Calculated properties

We ran r2SCAN + T-matrix and Boltzmann transport on boron incorporated on the zinc sublattice in indium gallium zinc oxide (R3m, no. 160) (modeled as ordered, q = +1 defects at 1E20/cm³, 300 K, single-mode relaxation-time approximation, no phonon scattering by electrons or holes) (remark: this method missed its lab check on dopants that give free carriers; the defect's scattering is probably a little low; the real, disordered material conducts heat much less well) and found that its phonon mean free path at 50% cumulative thermal conductivity is 240 nm.